Simulation summary

C1 Si1 in P63mc, substitutional Ga on the Si site at the (5,3) triple Shockley stacking fault on the (0001) plane, 4H crystal, Zhdanov numbers ordered toward the Si face, Q = -1, vs. the same defect on a hexagonal bulk site on the energetically favored side of the polar fault by PBEsol on rescaled r²SCAN geometries (VASP) (remark: not checked against measurements; uncertain by about 0.01 eV from the potential step across the fault) → site energy (0.9 Å from the fault's middle towards the anion face, in cubic stacking) 0.141 eV, site energy (1.6 Å from the fault's middle towards the cation face, in hexagonal stacking) 0.066 eV
amorphous Ga2O3, Ga atom (bonded to 4 O; 3.91 Å from the defect) at an O vacancy holding one H (charge +1; as H on metal; the missing O was bonded to 3 Ga; nearest metals Ga at 1.7 Å, Ga at 1.9 Å, Ga at 2.1 Å, Ga at 3.3 Å and Ga at 3.4 Å) by r²SCAN (remark: such values missed their lab check; a learned potential made the glass) → quadrupole coupling C_Q of ⁷¹Ga 9.5 MHz, field-gradient asymmetry η 0.59
dissociation of adsorbed Si2 into 2 adsorbed Si atoms on Mo(321) by harmonic transition-state theory on optB88-vdW//rev-vdW-DF2 (remark: the same calculation in rev-vdW-DF2 missed its lab check on barriers; an adsorbate's atoms are at most weakly bonded to each other) → log10 of the forward rate constant in s⁻¹ (200 °C) 9.5, log10 of the forward rate constant in s⁻¹ (300 °C) 10.1, log10 of the forward rate constant in s⁻¹ (400 °C) 10.4
gaseous OsH3⁺, triplet, cation of: osmium trihydride by ωB97X-D3(BJ) → Hirshfeld charge on the Os atom 0.79 e, least positive Hirshfeld charge on one H atom 0.04 e, most positive Hirshfeld charge on one H atom 0.08 e, Hirshfeld spin population on the Os atom 1.99, lowest Hirshfeld spin population on one H atom 0.00, highest Hirshfeld spin population on one H atom 0.01
HfCl4 adsorbed on GaN(0001), with OH on three in four of the top Ga atoms and H2O on the rest, coverage 0.95 per nm², intact by HSE06-D3//r²SCAN+rVV10 (remark: not checked against measurements; the slab has an unscreened polarization field; the surface is metastable, as it has a lower form; a bond of the surface opens) → adsorption energy (negative if bound) -2.41 eV
gas-phase dissociative electron attachment e⁻ + nPrOH → CH2CH2OH + CH3⁻, parent molecule: 1-propanol by B2GP-PLYP-D3(BJ)//ωB97X-D3(BJ) (remark: not checked against measurements) → thermochemical threshold energy at 0 K 3.75 eV
Mg/Ge co-substituted wurtzite GaN with cation-site fractions of 25% Mg and 25% Ge, no applied stress, one SQS realization with cell contents Ga24Mg12Ge12N48 by r²SCAN+rVV10 (remark: not checked against measurements) → electromechanical coupling kt² 2.9 %
interstitial O2 in a-InGaZnO with In:Ga:Zn = 1:1:4, site bordering a void, geometry at charge 0: spin-triplet O2, one O without metal bonds, the other with d(O–Zn) = 2.38 Å by HISS (remark: a learned potential made the glass; not checked against measurements, and a related check on crystals missed; one site in one model) → transition level below conduction band (0/-2) 1.25 eV, transition level below conduction band (0/-1) 1.39 eV, transition level below conduction band (-1/-2) 1.12 eV